Computed values

Nb4VC2N3 in P3m1, neutral N vacancy defect (site 3 of 3), 40-atom cell by r2SCAN → density of states N(E) averaged over approximately EF ± 0.4 eV 0.451 states/eV per atom
Sb4O7 in P-1 by r2SCAN → average volume per atom 14.7 Å3/atom